Computed values

Calculations on the reaction Ru(hfac)2(CO)2* → Ru(hfac)(CO)2* + hfac* on Ru(0001) precovered with 3.8 NH per nm² (1.59 nm² cell, hfac: hexafluoroacetylacetonate) with RPBE//rev-vdW-DF2 (remark: any barrier to entering the layer is left out; DFT didn't follow the whole path) yield a transition-state energy referenced to the vapour-phase reactant of 1.71 eV. Calculations on the gas-phase insertion reaction of GeH2 with SiCl(CH3)3 giving CH3GeH2SiCl(CH3)CH3 with ωB97X-D3(BJ) yield an entropy of activation at 298 K and 1 bar (singlet pathway, from separated reactants) of -162.7 J/(mol K) and a ZPE correction to the singlet barrier height measured from the isolated reactants of 11.8 kJ mol⁻¹. With r2SCAN with semicore states, we obtain for an O atom (bonded to 2 In and 2 Ga at 1.89 to 2.43 Å) in amorphous In-Ga oxide (In:Ga = 1:2) (defect-free, quenched sample 3) (remark: such values missed their lab check; a learned potential made the glass; the sign means little, as η is near 1) a ¹⁷O C_Q of 2.17 MHz. Calculations on SiH2Cl2 on hydroxylated SrO-terminated tetragonal SrTiO3(001) with 3.3 μ2-OH (Sr–OH–Sr) and 3.3 lattice OH per nm² (coverage 0.83 per nm², reacted: split into SiH2Cl (on O and Sr) and Cl (on Sr), 1 Si-Cl bond opened) with rev-vdW-DF2//r2SCAN+rVV10 (remark: not checked against measurements; the real surface's reconstruction is left out; the surface is metastable, as it has a lower form; other products may be lower) yield an E_ads for reactive adsorption from the gas phase (negative if exothermic) of -2.29 eV.